Computed values

Compound, System, Method, Remark, Result
"Pca2₁ HfO₂ with 6.25% Sc on cation sites, compensated by vacancies on 1.56% of O sites", "(001) film at -3% biaxial strain, one quasi-random Hf30Sc2O63 cell, single domain, axis 1 the long one and 3 along the polarization as counted from fluorite", DFT-r2SCAN, not checked against measurements, e33 piezoelectric coefficient -0.20 C m⁻²; e31 piezoelectric coefficient -0.58 C m⁻²; e32 piezoelectric coefficient -1.46 C m⁻²; e15 piezoelectric coefficient 0.03 C m⁻²; e24 piezoelectric coefficient 0.82 C m⁻²
tetragonal (P4mm) PbTiO₃(001) sandwiched between SrO-terminated SrRuO₃(001) electrodes under short-circuit conditions, "17 cation planes thick, ending in TiO2, at -2% biaxial strain, cubic perovskite SrRuO3 strained to fit the film, abrupt single-domain model", r2SCAN+rVV10, "not checked against measurements; carriers spilled into the film in r2SCAN+rVV10, so barriers and fields reflect a pinned band edge, not the interface", OOP polarization at E = 0 for the atomic configuration at the center of the film 75.4 μC/cm²